Computed values

Experimentally, Ga0.5In0.5As (alloy, F-43m) has a band gap of 0.72 eV (polycrystal, 300 K, direct, n = 5e16 to 2.5e18 cm-3, photoconductivity). When the (11-20) surface of CuPt-ordered InGaAs2 (R3m) (6.2 Å film) is calculated with HSE06, the computed band-gap energy is 0.8 eV.

When Sn3Au3CuAg (No. 6) is calculated with PBE, the density of states N(E) averaged over approximately EF ± 0.4 eV is 0.428 states/eV per atom.

We ran PBE on the (010) surface of Ag2CuSn (P21/m) (9.3 Å film) and found that its surface energy γ is 0.6 J/m^2.

When AlInZnO4 (No. 74) is calculated with PBEsol, the unit-cell parameter a is 5.906 Å, the unit-cell parameter b is 6.110 Å, the lattice constant c is 8.574 Å, the crystal density is 5.822 g/cm³, the mean distance to the closest neighbouring atom is 1.972 Å and the average bond length from In to its 6 closest atoms is 2.136 Å.